Calculated properties

Within r2SCAN, a Zn atom (bonded to 4 O; 3.81 Å from the defect) at an O vacancy holding one H (charge -1; as H on metal; the missing O was bonded to 2 Ga and 1 Zn; nearest metals Ga at 1.2 Å, Ga at 1.7 Å, Zn at 2.7 Å, Ga at 3.5 Å and Zn at 3.6 Å) in amorphous Ga-Zn-O with Ga:Zn = 1:1 (remark: not checked against measurements; a learned potential made the glass; metals trap two of the electrons; without the cell's charged background, about 0.2 eV higher per unit of positive charge; with the core hole its sign may differ) is found to have an initial-state Zn 1s binding-energy shift (relative to its element's mean in the defect-free film) of 0.10 eV and an initial-state Zn 1s binding-energy shift (relative to the same atom without the defect) of -0.11 eV.
polar orthorhombic (Pca21) HfO2 with Er on 6.25% of the cation sites and compensating vacancies on 1.56% of the O sites ((111) film at -2% biaxial strain, one quasi-random Hf30Er2O63 cell, uniform polarization reversal through the tetragonal structure) was studied in LDA (remark: not checked against measurements), where its switching barrier equals 50.8 meV per formula unit, its energy of the reversed state relative to the start, with the dopants left in place equals 16.4 meV per formula unit and its spontaneous polarization (half the charge switched along c) equals 54.8 μC/cm².
the gas-phase dissociation Ti(OMe)3(OSiMe3) → Ti(OMe)2(OSiMe3) + OCH3 was studied in PBE0-D3(BJ)//ωB97X-D3(BJ) (remark: not checked against measurements), where its bond dissociation energy at 0 K equals 3.89 eV.
Within r²SCAN-D4//ωB97X-D3(BJ), the gas-phase dissociative electron attachment e⁻ + ScCp2(SiH3) → ScCp2⁻ + SiH3 (remark: not checked against measurements; a ground state's spin is unsure) is found to have a thermochemical threshold energy at 0 K of 2.12 eV.
Within harmonic transition-state theory on rev-vdW-DF2, the reaction HfNCl* + H* → HfN* + HCl* on Hf/N-terminated HfN(100) (remark: this method missed its lab check on barriers; freeing the products takes more than this barrier; the path's real top is probably higher; only an estimate, as no saddle converged; a reactant or product has no intact minimum) is found to have a log10 of the forward rate constant in s⁻¹ (200 °C, per site at unit coverages) of -17.0, a log10 of the forward rate constant in s⁻¹ (300 °C, per site at unit coverages) of -11.5 and a log10 of the forward rate constant in s⁻¹ (400 °C, per site at unit coverages) of -7.7.
Within r2SCAN, Hf_Ti in a-TiSi (mean over sites) (remark: not checked against measurements; a learned potential made the glass; sites were chosen for an easy hop of the host's atom) is found to have a binding energy to a neighbouring Ti vacancy (positive if they attract) of 0.14 eV, a barrier to hop into a neighbouring Ti vacancy of 1.05 eV and an activation energy of the vacancy hop relative to Ti's own (barrier difference less binding) of -0.04 eV.
Mn on Ga's site next to S on N's site in wurtzite GaN (P63mc) (charge +1, spin 2, about Cs symmetry, nucleus: Ga with 4 N at 1.94 to 1.98 Å, 3.13 Å from the atom with the most spin, mean of 2 alike) was studied in HSE06 (remark: the isotropic part lacks core polarization), where its principal ⁶⁹Ga hyperfine value (smallest in size) equals 9.79 MHz, its principal ⁶⁹Ga hyperfine value (middle in size) equals 10.4 MHz and its principal ⁶⁹Ga hyperfine value (largest in size) equals 12.0 MHz.
Within HSE06, P on In's site next to P on In's site in zinc-blende InP (F-43m) (charge +1, spin 1/2, about C1 symmetry, nucleus: In with 4 P at 2.54 to 2.61 Å, 6.35 Å from the atom with the most spin) (remark: this charge is never the stable one; the isotropic part lacks core polarization) is found to have a principal ¹¹⁵In hyperfine value (smallest in size) of 101 MHz, a principal ¹¹⁵In hyperfine value (middle in size) of 102 MHz and a principal ¹¹⁵In hyperfine value (largest in size) of 118 MHz.